Compound; Space group; System; Method; Remark; Result
SiH2* → SiH* + H* on the Si-terminated Mo3Si(110) surface; -; -; rev-vdW-DF2; -; "Si-H distance in the transition state (breaking bond) 2.43 Å; magnitude of the transition state's imaginary frequency (rigid slab) 429 cm-1; net Bader charge on the adsorbate in the transition state -0.34 e; zero-point correction to the forward barrier -0.06 eV"
the gas-phase reaction AlH2(acac) → AlH(CH3C(O)CHC(CH2)O) + H2; -; acac: acetylacetonate; r2SCAN+rVV10//PBE0-D3(BJ); the same calculation in ωB97M-V missed its lab check on main-group barriers; activation enthalpy at 298 K (one step) 179.0 kJ/mol
polar orthorhombic (Pca21) HfO2 with Gd on 6.25% of the cation sites, Ti on 3.12% of the cation sites and compensating vacancies on 1.56% of the O sites; -; stress-free, one quasi-random Hf29Gd2TiO63 cell, lowest unconstrained path found for polarization reversal in 32 formula units; r2SCAN meta-GGA; not checked against measurements; switching barrier 34.2 meV per formula unit
clean Ru(0001); -; reaction SiMe3(OMe) → SiMe3* + OMe* (SiMe3(OMe) = methoxytrimethylsilane), cell footprint 1.01 nm², gas pressure set to 10 Pa; transition-state theory on optB88-vdW//r2SCAN+rVV10; "r2SCAN+rVV10 missed its lab check on sticking probabilities; from a constrained structure, not a true saddle; with estimated vibrations"; log10 of the rate constant of the reaction from the adsorbed state in s⁻¹ (250 °C) 4.5
bare Mo(110); -; imidazole adsorbed, 1.12 nm² cell, gas at 10 Pa; transition-state theory on r2SCAN+rVV10; -; log10 of the equilibrium fractional coverage by the intact molecule, ignoring reactions (250 °C) 0.0
the reaction AlH3Cl* → AlH3* + Cl* on Al/Co-terminated CoAl(110); -; -; rev-vdW-DF2; -; "Al-Cl distance in the transition state (breaking bond) 2.61 Å; magnitude of the transition state's imaginary frequency (rigid slab) 85 cm-1; net Bader charge on the adsorbate in the transition state -0.25 e; zero-point correction to the forward barrier -0.02 eV"
aqueous cleavage of the Si-O bond of Si(OH)2-O in the ring Si(OH)2O(SiH2O)3 (a cluster model of SiO2) by HF; -; 3 extra explicit H2O, [etchant] = 1 M, associative pathway; LC-ωPBE-D3(BJ)/SMD//B3LYP-D4; this method missed its lab check; "Gibbs energy barrier at 25 °C (largest rise from the reactants or any minimum reached first) 56.8 kJ/mol; log10 of the Eyring rate per bond in s⁻¹ (25 °C, 1 mol/L of etchant) 2.8"
bare (010) surface of NiSi (space group Pnma, b < a and b < c); -; N atom (bonded to 2 C and Si, and to Si of the surface) of intact adsorbed SiH2(NMe2)2, at a coverage of 0.89/nm²; PBEsol ΔSCF on r2SCAN+rVV10 geometries; "its lab check passed, but had no case like this; the thin slab distorts; the surface is metastable, as it has a lower form"; core-level N 1s binding energy (from the Fermi level, calibrated to one measured line) 400.06 eV
bare Mo(110) versus AlN(0001), with NH2 on three in four of the top Al atoms and NH3 on the rest; -; "initial uptake of MoCl5 after the inhibitor ethanol (100 Pa; a full layer wherever it stays), precursor at 10 Pa"; transition-state theory on rev-vdW-DF2//r2SCAN+rVV10 (no better than guessing on published processes); "this method missed its lab check on sticking probabilities; first steps on ideal surfaces, not a film's selectivity; this approach missed its lab check on selectivity; uptake on AlN may be too low; uptake on Mo(110) is rough"; "log10 of the uptake rate on Mo(110) over that on AlN (250 °C) 4.6; log10 of the uptake rate on Mo(110) over that on AlN (400 °C) 4.7; log10 of the uptake rate on Mo(110) over that on AlN (550 °C) 4.7"
an O vacancy with added N near the interface of monoclinic HfO2(001) on amorphous SiO2; -; 0.2 Å into the monoclinic HfO2 from interface 1; HSE06 hybrid DFT; "one site in one model; not checked against measurements"; "binding energy (positive if bound) relative to a free N atom (charge 0 before and after) 5.38 eV; binding energy (positive if bound) relative to a free N atom (charge -1 before and after) 8.54 eV; binding energy (positive if bound) relative to a free N atom (Fermi level at the CBM of monoclinic HfO2) 8.43 eV"
YPt2Si2; I4/mmm; r2SCAN structure; LAK; -; "product ρλ of resistivity and mean free path (constant mean free path, along a) 12.7 ×10⁻¹⁶ Ω m²; product ρλ of resistivity and mean free path (constant mean free path, along c) 9.12 ×10⁻¹⁶ Ω m²; product ρλ of resistivity and mean free path (constant mean free path, from the conductivity's mean over directions) 11.2 ×10⁻¹⁶ Ω m²"
a-TiO2 slab with 4.1 surface OH per nm²; -; reaction O-H* + Hf(OiPr)4 → O-Hf(OiPr)3* + iPrOH (Hf(OiPr)4 = tetraisopropoxohafnium), cell footprint 1.46 nm², gas pressure set to 10 Pa; transition-state theory on ωB97M-V//r2SCAN+rVV10; "not checked against measurements; includes a surface proton's move; one patch of a glass that a learned potential made; the path is probably at a poor site"; "Arrhenius activation energy of desorption of the gaseous product (250 °C) 0.91 eV; log10 of the rate constant of desorption of the gaseous product in s⁻¹ (250 °C) 9.1"
indium gallium zinc oxide (InGaZnO4); P2/m; Li-N pair (Li(Zn)–N(O)), row-ordered Ga/Zn, q = +3, S = 1/2, O site coordinated by 2 Ga and 2 Zn (mean distance 1.99 Å), approximately C1 symmetry; PBEsol on HSE06 geometries; -; "net spin on all the Ga atoms 0.02 electrons; net spin on all the In atoms 0.02 electrons; net spin on all the Li atoms 0.03 electrons; net spin on all the N atoms 0.55 electrons; net spin on all the O atoms 0.38 electrons; net spin on all the Zn atoms 0.01 electrons"
polar orthorhombic ZrO2 (space group 29) with cation-site Zn at 3.12% and compensating O vacancies on 1.56% of the O sublattice; -; stress-free, single Zr31ZnO63 special quasirandom structure, collective polarization reversal through the Pbcm intermediate with oxygen crossing the cation planes; DFT (PBEsol); not checked against measurements; "switching barrier 126.9 meV per formula unit; energy of the reversed state relative to the start, with the dopants left in place 0.0 meV per formula unit; spontaneous polarization (half the charge switched along c) 65.8 μC/cm²"
LiRuSn4 intermetallic; I4/mcm; r2SCAN-relaxed structure; DFT (PBEsol); -; "product ρλ of resistivity and mean free path (constant mean free path, along a) 27.2 ×10⁻¹⁶ Ω m²; product ρλ of resistivity and mean free path (constant mean free path, along c) 13.4 ×10⁻¹⁶ Ω m²; product ρλ of resistivity and mean free path (constant mean free path, from the conductivity's mean over directions) 20.2 ×10⁻¹⁶ Ω m²"
polar Pca2₁ HfO2 with cation-site fractions of 3.12% Al and 3.12% Nb; -; stress-free, single Hf30AlNbO64 special quasirandom structure, collective polarization reversal through the Pbcm intermediate with oxygen crossing the cation planes; DFT (PBEsol); "the same calculation in r2SCAN+rVV10 missed its lab check; real films switch at far lower fields"; "intrinsic coercive field from the path's steepest slope (forward) 16.5 MV/cm; intrinsic coercive field from the path's steepest slope (backward) 16.1 MV/cm"
RuSi; Pm-3m; F trapped at a vacancy of Si, F next to 8 Ru and 6 Si, including the vacancy's formation, F taken from HF with release of H2, removed Si referred to the pure element; r2SCAN+rVV10 on rescaled r2SCAN geometries; not checked against measurements; "solution energy (without zero-point energy) 2.65 eV; solution energy (with zero-point energy from r2SCAN) 2.58 eV"
amorphous In-Ga-Zn-O (In:Ga:Zn = 3:1:2); -; "Ga atom (bonded to 4 O; 2.29 Å from the defect) at an O vacancy (charge +2; the missing O was bonded to 1 In, 2 Ga and 1 Zn; nearest metals Zn at 2.0 Å, In at 2.1 Å, Ga at 2.2 Å, Ga at 2.3 Å and In at 3.7 Å)"; r2SCAN meta-GGA; "not checked against measurements; a learned potential made the glass; includes a lasting rearrangement of the glass; without the cell's charged background, about 0.2 eV higher per unit of positive charge; with the core hole its sign may differ"; "initial-state Ga 1s binding-energy shift (relative to its element's mean in the defect-free film) 0.05 eV; initial-state Ga 1s binding-energy shift (relative to the same atom without the defect) 0.27 eV"
baddeleyite-type HfO2; -; interstitial Hf, overall spin moment 1 μB when the defect charge is +1, 0 μB when it is 0, metastable arrangement when it is +1; DD-r2SCAN; such values missed their lab check; emission width at 0 K (electron capture at charge +1) 0.42 eV
Si3N4; -; nitrogen recoil atom, β-phase Si3N4, primary knock-on atom off the C3 axes, 3-fold coordinated by Si, 182-atom simulation cell at 0 K, launched in the [0.21 -0.78 0.57 1] direction, 27° from head-on with a bonded neighbour, aimed to miss the Si atom 1.5 Å ahead by 0.8 Å; r2SCAN molecular dynamics; not checked against measurements; energy stored in the relaxed damage (after a recoil of 24.8 eV) 9.93 eV
alpha-Al2O3; R-3c; C on Al's site next to Ca on Al's site, charge -2, C1 symmetry; RPBE at r2SCAN's lattice; -; bond length C-O (the shortest at the defect) 1.317 Å
freestanding Hf0.5Zr0.5O2 membrane with (111) faces and 5 cation layers, derived from the polar oIII polymorph (Pca2_1); -; polar axis c, Hf and Zr in alternate planes, with 1 × (O replaced by N on the positive face and O replaced by F on the negative face) per 45 Å² cell; r2SCAN+rVV10; not checked against measurements; "mean bond length of O bound to 2 cations (at the polarization's positive face) 2.05 Å; mean Bader charge of O bound to 2 cations (at the polarization's positive face) -1.31 e; mean bond length of O bound to 3 cations (at the polarization's positive face) 2.15 Å; mean Bader charge of O bound to 3 cations (at the polarization's positive face) -1.34 e; mean bond length of O bound to 4 cations (at the polarization's positive face) 2.17 Å; mean Bader charge of O bound to 4 cations (at the polarization's positive face) -1.35 e"
SrHfO3 (perovskite, 8 f.u. cell, 1 Y in place of Hf, 1 F in place of O); -; minimum-energy configuration among those sampled, fully optimized, P1 symmetry, a ≤ b ≤ c in pseudocubic notation; PBEsol on r2SCAN+rVV10 geometries; not checked against measurements; "mean Born effective charge of F along a -2.30 e; mean Born effective charge of F along b -1.30 e; mean Born effective charge of F along c -1.21 e"
SiH2I2 on a Si(100)-(2×1) slab whose dimer atoms each carry one Cl; -; non-dissociative adsorption, θ = 0.85 nm⁻²; r2SCAN+rVV10; "not checked against measurements; at best metastable, as a reacted form is lower in r2SCAN+rVV10"; adsorption energy (negative if bound) -0.33 eV